{"compound": "YAuIn5", "space_group": "P4/mmm", "method": "DFT-r2SCAN", "volume [Å³ per atom]": 24}
{"compound": "PtGaAl", "space_group": "F-43m", "method": "DFT-r2SCAN", "states at the Fermi level per eV per atom of its element (Pt 5d)": 0.20, "states at the Fermi level per eV per atom of its element (Ga 4s)": 0.057, "states at the Fermi level per eV per atom of its element (Ga 4p)": 0.39, "states at the Fermi level per eV per atom of its element (Al 3p)": 0.32}
{"compound": "Ag3BiSe3", "space_group": "R3c", "method": "r2SCAN+rVV10", "electron effective mass [electron masses]": 0.40}
{"compound": "Cs3Pa3US8", "space_group": "R-3m", "method": "r2SCAN+rVV10", "electrons per atom (filled shells, Cs 5p)": 6.0, "band centre from the Fermi level (filled shells, Cs 5p) [eV]": -10.19, "electrons per atom (filled shells, Pa 6d)": 2.5, "electrons per atom (filled shells, Pa 5f)": 1.8, "band centre from the Fermi level (filled shells, Pa 5f) [eV]": -1.20, "electrons per atom (filled shells, U 6d)": 2.2}
{"compound": "BaAu10Sn", "space_group": "Pmmm", "method": "DFT-r2SCAN", "mean Bader basin volume (Ba) [Å³]": 24.7, "mean Bader basin volume (Au) [Å³]": 20.8, "mean Bader basin volume (Sn) [Å³]": 24.8}
{"compound": "C8H14B2F8N2", "space_group": "P21/c", "method": "r2SCAN+rVV10", "formation energy [eV per atom]": -1.0}
{"compound": "TlCuSn2S4", "space_group": "Cmcm", "method": "DFT-r2SCAN", "mean Bader charge (Tl) [e]": 0.65, "mean Bader charge (Cu) [e]": 0.54, "mean Bader charge (Sn) [e]": 1.33, "mean Bader charge (S) [e]": -0.96}
{"compound": "Eu5Cd2Sb5F", "space_group": "Cmcm", "system": "151Eu Mössbauer parameters", "method": "r2SCAN+rVV10", "mean isomer shift against EuF3 [mm/s]": -10.9}